First-principles data

rev-vdW-DF2//r2SCAN+rVV10 predicts that the reaction O-H* + Hf(NMe2)4 → O-Hf(NMe2)3* + HNMe2 (Hf(NMe2)4 = tetrakis(dimethylamido)hafnium) at a full inhibitor layer of trimethoxy(propyl)silane (bound by Si(nPr)(OMe)3 + H* → SiC5H13O2* + CH4O; 2.0 per nm²), less one molecule per cell, on a-WO₃ with 4.1 OH/nm² (W native oxide model) (slab cell with a surface area of 1.46 nm²) (remark: not checked against measurements; one patch of a glass that a learned potential made) has a reaction energy from the separated reactants to the adsorbed products of -1.69 eV and a ΔEr for non-interacting reactants going to non-interacting products of -1.20 eV.